DFT-r2SCAN gives an O atom (bonded to 1 Ga and 2 Zn; 3.89 Å from the defect) at interstitial H (charge -1; as a hydroxyl; nearest metals Ga at 2.4 Å, Ga at 2.5 Å, Zn at 2.5 Å, Zn at 3.2 Å and In at 3.4 Å) in amorphous InGaZnO4 of low density (4.75 g/cm³) (remark: not checked against measurements; a learned potential made the glass; metals trap two of the electrons, and in HSE06 such forms are almost never as stable as charge +1; includes a lasting rearrangement of the glass; without the cell's charged background, about 0.2 eV higher per unit of positive charge; with the core hole its sign may differ) an O 1s binding energy shift without final-state effects, relative to the O average in the defect-free film of 0.17 eV and an O 1s binding energy shift without final-state effects, relative to the same atom in the absence of the defect of 0.53 eV.